Calculated properties

| Crystal | Symmetry | System | Functional | Remark | Result |
|---|---|---|---|---|---|
| TiN(001)/m-HfO2(010)/TiN(001) stack with 3.7 extra O atoms per nm² | - | Hf atom (bonded to 6 O at 1.98 to 2.40 Å; 3.4 Å into the monoclinic HfO2(010) from the electrode's outer plane) in a stack | r²SCAN ΔSCF | atoms' shifts narrowly missed their lab check; one small model of the interface; the shift's zero is unsure by a few tenths of an eV; the frozen core made Hf's shifts 21% too large in test molecules | ΔEB(Hf 4f) relative to the m-HfO2(010) average taken 3–5.5 Å from the metal electrode -0.34 eV |
| zinc-blende GeSi | - | substitutional platinum impurity at the germanium site (Pt_Ge) | HSE06 | - | highest thermodynamically stable charge state 1 e |
| bond scission in adsorbed CHCHCHCHCHCH to give 2 CHCHCH* on Cu(111) | - | - | optB88-vdW//rev-vdW-DF2 | the same calculation in rev-vdW-DF2 missed its lab check | activation energy (Ea) relative to the adsorbed reactant state 1.64 eV |
| hydroxylated (-111) surface of monoclinic ZrO2 with 4.5 bridging OH groups per nm² | - | adsorbed product of the step O-H* + Hf(NEtMe)4 → O-Hf(NEtMe)3* + HNEtMe, coverage 0.75 per nm² | r²SCAN on r²SCAN+rVV10 geometries | the product may have lower forms | adsorbate-induced VL shift vs. the surface before adsorption -0.27 eV |
| unmodified HfO2(001) in the monoclinic phase | - | ordered monolayer of the thiol C2H6S (R-SH → RS* + H*, R = ethyl, H* on a surface anion), 2.53 molecules per nm², 2 per cell | r²SCAN+rVV10 on rev-vdW-DF2 geometries | this kind of calculation missed its lab check; such changes were mostly too negative | work function shift ΔΦ on coating (vacuum-level step, excluding band bending) -0.86 eV |
| RhSi | P2_13 | silicon-site vacancy (V_Si) | RPBE + transition-state theory with r²SCAN vibrations | the same calculation in r2SCAN missed its lab check on diffusion in compounds | log10 Dd (Dd in cm²/s, diffusivity of the defect itself, T = 300 °C) -7.8 |
| NO adsorbed on Si-terminated tetragonal MoSi2(112) | - | - | rev-vdW-DF2 | the surface itself rearranges | vibrational zero-point energy change accompanying adsorption 0.06 eV; net adsorbate charge (Bader partitioning of the electron density) -2.24 e; ΔΦ_ads at an area of 1.24 nm² per adsorbate 0.21 eV; highest harmonic wavenumber of the adsorbate 743 1/cm |
| the gas-phase addition MoO2Cl2 + NH3 → MoO(NH2)(OH)Cl2 | - | - | transition-state theory with Eckart tunneling on ωB97M-V//ωB97X-D3(BJ) | not checked against measurements; may be far slower at low pressure | log10 of the high-pressure-limit rate constant (cm³ molecule⁻¹ s⁻¹) at 100 °C -27.6; log10 of the high-pressure-limit rate constant (cm³ molecule⁻¹ s⁻¹) at 200 °C -24.7; log10 of the high-pressure-limit rate constant (cm³ molecule⁻¹ s⁻¹) at 300 °C -22.8; log10 of the high-pressure-limit rate constant (cm³ molecule⁻¹ s⁻¹) at 400 °C -21.3 |
| gas-phase dissociative electron attachment e⁻ + Ta(tBu)Cl4 → Ta(tBu)Cl3 + Cl⁻ | - | - | B2GP-PLYP-D3(BJ)//ωB97X-D3(BJ) | not checked against measurements | thermochemical threshold Eth(0 K) 0.31 eV |
| HfAl | Cmcm | 0.2 at.% excess Hf | PBEsol + transition-state theory with r²SCAN vibrations | the same calculation in r2SCAN missed its lab check on diffusion in compounds; a lower path may exist | local Arrhenius slope at 300 °C, as an activation energy, of the net-transport (not tracer) diffusivity of Hf in the a direction 2.66 eV; log₁₀(Da / cm² s⁻¹) for net Hf transport at 100 °C (non-tracer) -40.6; log₁₀(Da / cm² s⁻¹) for net Hf transport at 300 °C (non-tracer) -28.0; log₁₀(Da / cm² s⁻¹) for net Hf transport at 400 °C (non-tracer) -24.6 |
| dried amorphous SiO2, with strained, exposed Si and 1.4 free OH per nm² | - | surface Si atom (bonded to 3 O, and to F of the adsorbate; 1.5 Å below the adsorbate-free surface's top heavy atom) beside reacted BF3 (split into BF2 (on O) and F (on Si)), coverage 0.69 per nm² | r²SCAN on r²SCAN+rVV10 geometries | one small patch, and a learned potential made the glass; the surface is metastable, as it has a lower form; other products may be lower | Q_Bader of Si (ground state) 3.25 e; QTAIM charge of Si in the presence of the core hole, including the hole's charge 3.54 e |
| cobalt–molybdenum neutral-atom pair in isolation | - | lowest electronic state found, classical scattering by the repulsive part of the potential, by centre-of-mass energy | scalar-relativistic r²SCAN | not checked against measurements | diffusion cross section at 100 eV 3.59 Å²; diffusion cross section at 300 eV 2.34 Å²; diffusion cross section at 1000 eV 1.36 Å²; diffusion cross section at 3000 eV 0.726 Å² |